Calculated properties

With rev-vdW-DF2, we obtain for the (11-20) surface plane of calcium digermanide (#164) (14.2 Å thin film) (remark: doubtful: it includes the strain energy of another functional's geometry) a surface energy of 0.8 J m-2.
With WC, we obtain for the (100) surface plane of rutile titanium dioxide (11.5 Å thin film) (remark: doubtful: it includes the strain energy of another functional's geometry) a surface energy of 0.8 J m-2. In experiments on TiO2 (rutile, P42/mnm), the mean surface energy is 2.2 J/m² (surface enthalpy).
Calculations on the (110) surface plane of indium antimonide (13.8 Å thin film) with DFT (PBEsol) yield a surface energy of 0.4 J m-2.
Calculations on the (001) surface plane of Pt2Mo-type VNi₂ (7.5 Å thin film) with PET-OMat-S (machine-learned potential) yield a surface energy of 2.5 J m-2.
With r2SCAN meta-GGA, we obtain for the (10-10) surface plane of molybdenum chromium nitride (Mo₃CrN₄) (#164) (9.7 Å thin film) (remark: doubtful: it includes the strain energy of another functional's geometry) a surface energy of 2.2 J m-2.
With rev-vdW-DF2, we obtain for the (110) surface plane of IrCuAl₂ intermetallic (#67) (4.3 Å thin film) (remark: doubtful: it includes the strain energy of another functional's geometry) a surface energy of 1.8 J m-2.
Calculations on the (100) surface plane of GeSc₂SeTe₃ (#44) (8.6 Å thin film) with MACE-MPA-0 (machine-learned potential) yield a surface energy of 0.2 J m-2.
With revPBE, we obtain for the (11-20) surface plane of BaCd₂SbBi (#156) (7.4 Å thin film) (remark: doubtful: it includes the strain energy of another functional's geometry) a surface energy of 0.4 J m-2.
Calculations on the (001) surface plane of iridium (7.7 Å thin film) with PET-MAD-S 1.6 (machine-learned potential) yield a surface energy of 3.0 J m-2.
With EAM (force field), we obtain for the (100) surface of Pt3Au2Cu (C2/m) (4.2 Å film) a surface energy of 1.9 J m-2.
Calculations on the (0001) surface plane of hexagonal tungsten disilicide (8.9 Å thin film) with DFT-LDA (remark: doubtful: it includes the strain energy of another functional's geometry) yield a surface energy of 2.4 J m-2.
Calculations on the (11-20) surface of InAlAsSb (P3m1) (6.5 Å film) with DFT (PBEsol) yield a surface energy of 0.5 J m-2.
Calculations on the (10-10) surface plane of hexagonal Laves phase NbFe₂ (8.1 Å thin film) with DFT-LDA (remark: doubtful: it includes the strain energy of another functional's geometry) yield a surface energy of 3.6 J m-2.
With DFT (PBEsol), we obtain for the (010) surface plane of distrontium cuprate (#71) (4.0 Å thin film) a surface energy of 1.2 J m-2.
Calculations on the (100) surface plane of WMo intermetallic (#65) (7.9 Å thin film) with DFT-LDA (remark: doubtful: it includes the strain energy of another functional's geometry) yield a surface energy of 4.3 J m-2.
Calculations on the (010) surface of Te2GeO6 (P21/c) (6.9 Å film) with SevenNet-0 (machine-learned potential) yield a surface energy of 0.4 J m-2.
With PET-OMAD-S (machine-learned potential), we obtain for the (11-20) surface plane of cadmium zinc oxide (CdZn₃O₄) (#156) (8.4 Å thin film) a surface energy of 0.8 J m-2.
With PET-OMat-S (machine-learned potential), we obtain for the (100) surface plane of TaSiAs (#129) (10.4 Å thin film) a surface energy of 1.9 J m-2.
With AM05, we obtain for the (101) surface plane of tantalum phosphide (TaP₄) (#123) (5.4 Å thin film) a surface energy of 0.8 J m-2.
With WC, we obtain for the (001) surface of α-cristobalite-like CO2 (P41212) (12.7 Å film) a surface energy of -0.2 J m-2.
With PET-OMat-S (machine-learned potential), we obtain for the (001) surface plane of ruthenium palladium nickel germanide (RuPd₂NiGe₂) (#115) (19.5 Å thin film) a surface energy of 1.1 J m-2.
Calculations on the (010) surface of Ga3PAs2 (Imm2) (17.8 Å film) with DFT (PBEsol) yield a surface energy of 0.7 J m-2.
With DFT-LDA, we obtain for the (11-20) surface of LuScO3 (P3m1) (3.4 Å film) a surface energy of 1.6 J m-2.
With PET-OMat-S (machine-learned potential), we obtain for the (001) surface plane of manganese disulfide (#227) (4.7 Å thin film) a surface energy of 0.5 J m-2.